Q: What does vdW-DF give for SrTi2Ir3 in P4/mmm?
A: The N(E) within ~0.2 eV of E$_F$ is 0.598 states/eV per atom.

Q: What does DFT (PBEsol) give for NaLi3HfS4 in P-43m?
A: The hole eff. mass (directional harmonic avg.) is 1.939 mₑ, the arithmetic mean of the Voigt and Reuss shear moduli is 9.37 GPa, the E$_{Hill}$ is 24.74 GPa, the elastic tensor component C$_{11}$ is 46.76 GPa, the elastic tensor component C$_{12}$ is 11.06 GPa and the elastic tensor component C$_{44}$ is 5.90 GPa.

Q: What does DFT (PBEsol) give for HfTi$_6$SiC$_4$ in P-6m2, No. 187?
A: The elastic tensor component C$_{33}$ is 299.5 GPa, the elastic tensor component C$_{44}$ is 90.57 GPa, the Poisson's ratio from the Hill-averaged bulk and shear moduli is 0.237, the polycrystalline longitudinal elastic wave velocity v$_l$ is 7.299 km/s, the v$_t$ (polycrystal) is 4.284 km/s and the Debye temperature (elastic) is 608.9 K.

Q: What does DFT (r2SCAN) give for Zn$_3$SnSe$_3$Te in R3m, No. 160?
A: The V/N is 27 Å^3/atom.